Computed values

PBE+D3(BJ) predicts that AsSbSe3 in R3m has a bulk elastic modulus of 43 GPa.